Calculated properties

* monoclinic Ti5MnIr6(001) surface (P2/m, #10), 13.2-Å-thick slab: HSE06 (remark: not the ground state; doubtful: it includes the strain energy of another functional's geometry) surface energy per unit area 2.19 J/m²
* tetragonal MgAuZn2(100) surface (I4/mmm, #139), 8.1-Å-thick slab: PBEsol surface energy per unit area 1.12 J/m²
* tetragonal Au3InSb2(110) surface (I4/mmm, #139), 11.2-Å-thick slab: vdW-DF (remark: doubtful: it includes the strain energy of another functional's geometry) surface energy per unit area 0.35 J/m²
* Li2O (P42/mnm), (001) surface, 13.8 Å film: PBEsol surface energy per unit area 1.22 J/m²
* hexagonal Sc4GaC2Bi(11-20) surface (P-6m2, #187), 6.7-Å-thick slab: HISS (remark: doubtful: it includes the strain energy of another functional's geometry) surface energy per unit area 1.41 J/m²
* PuOF (P4/nmm), (100) surface, 9.8 Å film: SevenNet-l3i5 (machine-learned potential) surface energy per unit area 0.63 J/m²
* Rh4InSe8 (F-43m), (001) surface, 10.5 Å film: MACE-MPA-0 (machine-learned potential) surface energy per unit area 0.38 J/m²
* orthorhombic ordered In0.8Al0.2As0.4Sb0.6(100) surface (Imm2, #44), 4.4-Å-thick slab: LDA (remark: doubtful: it includes the strain energy of another functional's geometry) surface energy per unit area 0.53 J/m²
* InRhO3 perovskite(001) surface, 5.3-Å-thick slab: HSE06 surface energy per unit area 1.65 J/m²
* hexagonal ZrTi5(10-10) surface (P-62m, #189), 4.4-Å-thick slab: PBEsol surface energy per unit area 2.10 J/m²
* tetragonal W2Al5(100) surface (P4/mbm, #127), 18.2-Å-thick slab: r²SCAN surface energy per unit area 2.21 J/m²
* orthorhombic Sc2MnRh3(010) surface (Cmmm, #65), 19.7-Å-thick slab: optB88-vdW (remark: doubtful: it includes the strain energy of another functional's geometry) surface energy per unit area 1.98 J/m²